With rev-vdW-DF2, we obtain for the band of the skeletal bend at C bonded to O and Ru (mixed with the skeletal bend at Ru bonded to six C and N; the higher in wavenumber of 2 such; one mode per cell) at the reacting site after the step Ru(chd)(CO)3 → Ru(chd)(CO)2* + CO (chd = 1,3-cyclohexadiene) on β-Si3N4(0001) (NH2: 6.0 nm⁻², NH: 6.0 nm⁻²) (1.5 nm² cell) (remark: not checked against measurements; the product may have lower forms; less sure, as it couples to atoms that were held) an infrared intensity (per cell, field normal to the surface) of 0.2 km/mol.
With r2SCAN+rVV10, we obtain for an isolated Pt adatom on Ir(111) under 3% biaxial tensile strain (remark: the program warned about an electronic state) a distance to the nearest Ir atom (at its lowest site) of 2.50 Å, a height above the clean surface's outermost atom (at its lowest site) of 1.72 Å, a Bader charge (at its lowest site) of -0.18 e and a magnitude of its Hirshfeld spin moment (at its lowest site) of 0.00 μB.
With PBEsol ΔSCF on r2SCAN+rVV10 geometries, we obtain for a surface Hf atom (bonded to 6 O, and to Br of the adsorbate; 1.5 Å below the adsorbate-free surface's top heavy atom; one of 2 alike) beside intact adsorbed SiBr4 on hydroxylated monoclinic HfO2 (-111) facet with 2.3 terminal OH and 2.3 μ-OH groups per nm² (coverage 0.76 per nm²) (remark: its lab check passed, but had no case like this; partly dissociated, with a bond stretched by over 18%; at best metastable, as a reacted form is lower; less sure for a transition metal in a compound) a core-level Hf 4f7/2 binding-energy shift (relative to the substrate's own line) of 0.25 eV.
Calculations on an extra N atom in amorphous Ru72B28 (mean over cells, without zero-point energy) with r²SCAN (remark: not checked against measurements; a most stable site has a host atom moved to another place, and a lower one may have been missed; a learned potential made the glass) yield a solution energy at the most stable site (per atom, from N2 gas) of 0.27 eV.